Simulation summary

| Formula | Case | Functional | Remark | Result |
|---|---|---|---|---|
| Ce-doped o-ZrO2 (Pca2₁) at 12.5% of the cation sites, with the dopants layered in successive adjacent cation planes perpendicular to b | stress-free, Zr28Ce4O64 cell | HSE06 on r²SCAN+rVV10 geometries | not checked against measurements | calculated energy gap (counting any defect levels) 3.89 eV |
| non-polar Pbcn phase of HfO2 with 6.25% of the cations replaced by Ce | clamped to the polar phase's (111) plane at +1% biaxial strain, in its own lowest orientation, one quasi-random Hf30Ce2O64 cell | HSE06 on r²SCAN+rVV10 geometries | not checked against measurements | calculated energy gap (counting any defect levels) 4.05 eV |
| monoclinic ZrO2, space group P21/c, doped with neodymium (6.25% of cation sites) and containing 1.56% compensating oxygen vacancies | clamped to the polar phase's (001) plane at +2% biaxial strain, in its own lowest orientation, one quasi-random Zr30Nd2O63 cell | GGA-PBEsol | not checked against measurements; 4f levels left out | calculated energy gap (counting any defect levels) 3.41 eV |
| antiparallel bilayer of WSi2N4 on MoSi2N4 in AbBcBbA CbBaBbC stacking | sites lettered from the bottom, anions in capitals, strained to a common lattice | rev-vdW-DF2 | not checked against measurements | calculated energy gap 1.52 eV |
| monoclinic HfO2, space group P21/c, doped with strontium (3.12% of cation sites) and containing 1.56% compensating oxygen vacancies | stress-free, one quasi-random Hf31SrO63 cell | HSE06 hybrid DFT | not checked against measurements | calculated energy gap (counting any defect levels) 5.48 eV |
| layered hexagonal GaN co-doped with 4.17 cat% Zn and 4.17 cat% Zr, held flat | stress-free, one quasi-random Ga44Zn2Zr2N48 cell | DFT-LDA | the same calculation in HSE06 missed its lab check | calculated energy gap (counting any defect levels) 1.61 eV |
| yttrium and tantalum co-doped tetragonal-phase ZrO2 (P42/nmc), at 12.5% and 12.5% of cation sites, respectively | stress-free, one quasi-random Zr24Y4Ta4O64 cell | HSE06 hybrid DFT | not checked against measurements | calculated energy gap (counting any defect levels) 5.42 eV |
| SnS2 on GaS (antiparallel heterobilayer, AbbA CbA stacking) | sites lettered from the bottom, anions in capitals, strained to a common lattice | optB86b-vdW | not checked against measurements | calculated energy gap 0.96 eV |
| zinc blende Al0.67Sc0.33N with compensating vacancies on 4.17% of the cation sites and compensating vacancies on 4.17% of the N sites | stress-free, one quasi-random Al30Sc16N46 cell | r²SCAN+rVV10 | the same calculation in HSE06 missed its lab check | calculated energy gap (counting any defect levels) 1.69 eV |
| Sr-site-substituted SrTiO3 in the perovskite structure (4 Ca per 8 f.u.) | one quasi-random cell, (001) film at -1% biaxial strain, space group Pm | HSE06 on r²SCAN+rVV10 geometries | not checked against measurements; for one orientation of the dopants | calculated energy gap 3.71 eV |
| monoclinic Hf0.5Zr0.5O2 (P21/c) with La on 6.25% of its metal sites, 1.56% of its O sites vacant as charge compensation and an extra 1.56% vacant without it | stress-free, one quasi-random Hf15Zr15La2O62 cell | GGA-PBEsol | not checked against measurements | calculated energy gap (counting any defect levels) 0.30 eV |
| tetragonal (P42/nmc) HfO2 with uncompensated O vacancies on 4.69% of the O sites | stress-free, Hf32O61 cell | GGA-PBEsol | not checked against measurements | calculated energy gap (counting any defect levels) 1.11 eV |